Calculated properties

We ran r2SCAN+rVV10 on one F atom on free-standing graphene with a four-atom hole (one C and its three neighbours) whose 6 rim atoms each carry one H (in its as-landed position) and found that its highest harmonic wavenumber of the guest with the sheet frozen is 582 1/cm, its guest harmonic frequency ω (mode 2 in descending order, sheet held rigid) is 320 1/cm and its 3rd largest harmonic wavenumber from the guest-only partial Hessian (sheet fixed) is 250 1/cm.

When a Si atom (in C3H9Si; bonded to 3 C, and to O of the surface) of reacted SiMe3Cl (split into C3H9Si (on O) and Cl (on Al)) on bare α-Al2O3(1-102) (coverage 0.82 per nm²) is calculated with HSE06 ΔSCF on r2SCAN+rVV10 geometries (remark: not checked against measurements; other products may be lower), the Si 2p3/2 core-level shift with respect to Si bound to 3 C and Cl in gaseous trimethylchlorosilane is -0.51 eV.

When an intermediate of the gas-phase protolysis Nb(OH)3Cl2 + H2O → Nb(OH)4Cl + HCl (singlet, whose only reacting bonds are the old H-O and the new Nb-O) is calculated with PBE0-D3(BJ)//ωB97X-D3(BJ) (remark: not checked against measurements), the enthalpy change from the free reactants at 298 K is -13.0 kJ/mol.

When N on O's site in wurtzite ZnO (P63mc) (neutral, 1 unpaired electron, 1e20 defects/cm³, 300 K, relaxation-time approximation) is calculated with r2SCAN + T-matrix and Boltzmann transport (remark: this method missed its lab check; leaves out scattering by the defect's spin or reorientation; the change in the bonds probably reaches beyond the atoms calculated), the cut-off frequency below which phonon modes account for 50% of the lattice heat conduction is 2.2 THz and the phonon mean-free-path threshold below which 50% of heat conduction occurs is 96 nm.

When an In atom (bonded to 5 O; to 6 O without the defect; 3.84 Å from the defect) at an O vacancy with one H 2.1 Å away (charge -1; as H on metal; the missing O was bonded to 2 In and 1 Ga; the metals nearest to the vacant site are Ga at 1.5 Å, In at 1.7 Å, In at 2.3 Å, Ga at 3.8 Å and In at 3.9 Å) in amorphous indium gallium zinc oxide with an atomic ratio of In:Ga:Zn = 2:1:1 is calculated with HSE06 on r2SCAN geometries (remark: such values missed their lab check, which had only other elements; a learned potential made the glass; metals trap two of the electrons, and in HSE06 such forms are almost never as stable as charge +1), the nuclear quadrupole interaction constant C_Q(¹¹⁵In) is 285 MHz.

We ran r2SCAN ΔSCF on substitutional fluorine on the oxygen site complexed with substitutional yttrium on the zirconium site (FO–YZr) in zircon-type ZrSiO<sub>4</sub> (charge 0, atom: Y with 7 O at 2.16 to 2.40 Å and 1 F at 2.33 Å, part of the defect) (remark: such values missed their lab check, which had only other elements) and found that its Y 3d core-level shift with respect to Y_Zr in the -1 charge state is 0.58 eV, its initial-state Y 3d binding-energy shift with respect to the Y_Zr defect with charge -1 is 0.58 eV and its final-state component of the Y 3d CLS (vs. Y_Zr with q = -1) is 0.00 eV.

We ran r2SCAN ΔSCF on substitutional mercury on the germanium site (HgGe) in tetragonal GeO<sub>2</sub> (charge -2, atom: O with 2 Ge at 1.79 to 1.80 Å and 1 Hg at 2.19 Å, 2.2 Å from the defect) (remark: such values missed their lab check) and found that its O 1s core-level binding energy shift from the defect-free crystal is -1.80 eV, its initial-state component of the oxygen 1s XPS chemical shift, referenced to the defect-free host is -1.82 eV and its final-state term of the O 1s CLS (referenced to the defect-free bulk) is 0.02 eV.

When Ag at the coherent Ir(111)/Ru(0001) interface (interface of 1:1 surface cells, lattices rotated 0° relative to each other, Ru strain components 0.5% and 0.5%, one Ir atom per 0.77 nm² replaced by the solute at 3.3 Å from the interface) is calculated with r²SCAN (remark: not checked against measurements; an idealized interface, with no sites tried inside the Ru), the segregation energy relative to a substitutional site in bulk Ir (negative = favorable segregation) is -0.11 eV.

When the ligand transfer F* + SiF2Cl2 → Cl* + SiF3Cl, which hands Cl to a top Li atom (originally bonded to 5 F) on LiF(100) surface (1.18 nm² supercell) is calculated with HSE06-D3(BJ)//r2SCAN+rVV10 (remark: r2SCAN+rVV10 missed its lab check on barriers; a lower path may exist), the barrier height measured from the adsorbed state is 0.71 eV, the energy of the transition state relative to the isolated reactants is 0.16 eV, the reverse activation energy from the adsorbed products is 0.93 eV and the overall activation energy with desorption included, taken as the largest climb from any state to a later one is 0.71 eV.

We ran PBE0-D3(BJ)/SMD//B3LYP-D4 with 12 explicit outer waters on aqueous [WO<sub>3</sub>(OH)]⁻ + C<sub>6</sub>H<sub>6</sub>O<sub>3</sub> ⇌ [WO<sub>2</sub>(C<sub>6</sub>H<sub>5</sub>O<sub>3</sub>)(OH)<sub>2</sub>]⁻ (ligand, in any protonation state: maltolate) (remark: not checked against measurements, and ωB97M-V/SMD's mean absolute error on binding constants is 2.5 log units) and found that its log K<sub>eq</sub> at 25 °C is 3.2.

We ran r2SCAN+rVV10//rev-vdW-DF2 on the reaction Rh(acac)3* → Rh(CH<sub>3</sub>C(O)CHC(CH<sub>2</sub>)O)(acac)2* + H* on Rh(211) precovered with 5.6 CO per nm² (1.78 nm² cell, acac: acetylacetonate) (remark: the same calculation in rev-vdW-DF2 missed its lab check on clean surfaces' barriers; any barrier to entering the layer is left out; the slab's lower magnetic state isn't used) and found that its E<sub>TS</sub> − E(gas-phase reactant) is -2.82 eV.

We ran r2SCAN with a full core hole on an O atom (neighbours Zn at 1.95 Å (which has 5 O), In at 2.15 Å (5 O), In at 2.17 Å (5 O), In at 2.22 Å (6 O)) in amorphous indium gallium zinc oxide with an atomic ratio of In:Ga:Zn = 3:2:1 (pristine, quenched model 8, 1 eV broadening, energies calibrated against the measured ZnO peak) (remark: not checked against measurements; a learned potential made the glass) and found that its O K-edge XAS peak cross-section (1st of 2 peaks) is 1.11 Mb and its X-ray absorption cross-section σ at the 2nd of 2 O K-edge peaks is 0.96 Mb.

We ran rev-vdW-DF2 on the band of the symmetric C-H stretch of CH3 bonded to N (one mode per cell) at the reacting site after the step SiMe3(NMe2) → SiMe3* + NMe2* on bare monoclinic ZrO2(-111) (1.3 nm² cell) (remark: such values missed their lab check in r2SCAN+rVV10; the product may have lower forms) and found that its ω<sub>harm</sub> is 2864 1/cm.

When an O vacancy in amorphous Ga2O3 (180-atom sample no. 4) is calculated with DD-PBE0 + transition-state theory with r2SCAN prefactors (remark: a learned potential made the glass; not checked against measurements; corrected for the glass's own relaxation; a lower path may be missing), the log₁₀(D₀ / cm² s⁻¹) for charge state +2, 100–400 °C is -0.3.

We ran r²SCAN on an O atom (bonded to 2 In and 2 Zn; 2.63 Å from the defect) at an O vacancy (charge +2; the missing O was bonded to 1 In and 3 Zn; nearest metals Zn at 2.4 Å, In at 2.4 Å, Zn at 2.5 Å, Zn at 2.7 Å and Zn at 2.9 Å) in amorphous In-Zn-O with In:Zn = 1:3 (remark: such values missed their lab check; a learned potential made the glass) and found that its electric quadrupole coupling constant C_Q of the O-17 nucleus is 4.78 MHz and its quadrupolar asymmetry parameter η<sub>Q</sub> is 0.69.

We ran HISS on interstitial O near the interface of amorphous HfO2 on amorphous InGa3Zn2O8 (1.0 Å into the amorphous InGa3Zn2O8 from interface 2, bonded to 1 Hf + 1 In + 2 O at charge +2, bonded to 2 Hf + 1 In at charge -2) (remark: one site in one model; the defect moves or rebonds away from this site; not converged with the cell's size; the same calculation in HSE06 missed its lab check) and found that its (0/-2) charge transition level above the VBM of amorphous InGa<sub>3</sub>Zn<sub>2</sub>O<sub>8</sub> is 2.71 eV.

When an O atom (bonded to 3 In and 1 Ga; 2.49 Å from the defect) at an O vacancy with one H 4.3 Å away (charge -1; as H on metal; the missing O was bonded to 2 In and 1 Ga; the metals nearest to the vacant site are In at 1.8 Å, In at 2.0 Å, In at 2.2 Å, In at 2.3 Å and In at 3.8 Å) in amorphous In-Ga-O with In:Ga = 2:1 is calculated with LAK on r2SCAN geometries (remark: such values missed their lab check; a learned potential made the glass; it may ionize in a larger cell; metals trap two of the electrons, and in HSE06 such forms are almost never as stable as charge +1; the sign means little, as η is near 1), the electric quadrupole coupling constant C_Q of the O-17 nucleus is -0.83 MHz.

We ran r²SCAN on Ba on Hf's site next to C on O's site in monoclinic HfO2 (P21/c) (charge +2, on the O site with 3 Hf at 2.04 to 2.14 Å) (remark: such values missed their lab check) and found that its initial-state ΔBE(O 1s) vs. defect-free crystal (single atom at r = 2.0 Å from defect center) is 3.44 eV, its initial-state ΔE<sub>B</sub>(O 1s), defective minus perfect crystal, for a single atom 2.6 Å from the defect centre (lower signed value of 2 site types there) is 0.13 eV, its initial-state O 1s core-level binding energy shift relative to the pristine crystal for an atom 2.6 Å from the defect center (higher value of 2 inequivalent site types at that distance) is 0.75 eV, its initial-state ΔE<sub>B</sub>(O 1s), defective minus perfect crystal, for a single atom 2.7 Å from the defect centre (lower signed value of 2 site types there) is 0.18 eV, its initial-state O 1s core-level binding energy shift relative to the pristine crystal for an atom 2.7 Å from the defect center (higher value of 2 inequivalent site types at that distance) is 0.70 eV and its initial-state ΔBE(O 1s) vs. defect-free crystal (single atom at r = 2.8 Å from defect center) is 0.44 eV.

When a Si atom (in C5H14OSbSiTe; bonded to 3 C and Te) of the adsorbed product of the step O-Sb(OEt)2* + Te(SiMe3)2 → O-Sb(OEt)(Te(SiMe3))* + SiMe3(OEt) (earlier: Sb(OEt)3 binds at O-H and loses OEt as EtOH) on α-cristobalite SiO2(101) with 4.9 single silanols per nm² (coverage 0.61 per nm²) is calculated with HSE06 ΔSCF on r2SCAN+rVV10 geometries (remark: not checked against measurements; the product may have lower forms; less sure, as electrons probably drifted into a level that the hole pulls down), the core-level Si 2p3/2 binding-energy shift (relative to Si bonded to 3 C and Te in gaseous Te(SiMe3)2) is 0.08 eV.

When the reaction PH2C(CH3)3(g) → PHC(CH3)3* + H* (dissociative adsorption) at the two atoms of one dimer (bare As and bare As) on clean GaAs(001) β2(2×4) (upper dimer, 2.55 nm² supercell) is calculated with rev-vdW-DF2//r2SCAN+rVV10 (remark: r2SCAN+rVV10 missed its lab check on barriers; the adsorbed state is at another site), the ΔE‡ (from the adsorbed state) is 1.58 eV.

When the band of the antisymmetric N-C stretch of CH3 bonded to N (mixed with the rock of CH3 bonded to N; 2 modes per cell) at the reacting site after the step N-H* + HfCp(NMe2)3 → N-Hf(C5H5)(NMe2)2* + HNMe2 on β-Si3N4(0001) with 6.0 NH2 and 6.0 NH per nm² (1.5 nm² cell) is calculated with GGA-PBEsol (remark: such values missed their lab check in r2SCAN+rVV10; the product may have lower forms), the intensity-weighted mean harmonic frequency is 1161 1/cm.

When hafnium in place of an nickel atom in amorphous Ni<sub>60</sub>Nb<sub>40</sub> (averaged over the different sites) is calculated with r²SCAN (remark: not checked against measurements; a learned potential made the glass; only 2 sites gave a value), the site-substitution energy against elemental bulk Hf and Ni is 0.93 eV.

We ran harmonic transition-state theory on optB88-vdW//rev-vdW-DF2 on the reaction NH3* + Br* → NH2* + HBr* on W(110) (remark: the same calculation in rev-vdW-DF2 missed its lab check on barriers; a lower path, on which other bonds change too, may exist) and found that its 200 °C forward rate constant per site at unit coverages, log10(k/s⁻¹) is -5.7, its 300 °C forward rate constant per site at unit coverages, log10(k/s⁻¹) is -2.6, its 400 °C forward rate constant per site at unit coverages, log10(k/s⁻¹) is -0.4 and its base-10 logarithm of the per-site reverse rate constant in s⁻¹ at 300 °C and unit coverages is 10.2.

When Nb in place of one Ta atom in the top plane of the Ta(110) surface is calculated with r2SCAN+rVV10 on rescaled rev-vdW-DF2 geometries (remark: the same calculation in rev-vdW-DF2 missed its lab check on pure metals), the substitutional energy of Nb at the Ta site (μ_Nb and μ_Ta from the pure solids) is -0.22 eV and the solute segregation energy (zero at the corresponding site 4.6 Å deep, negative where this site is more stable) is -0.22 eV.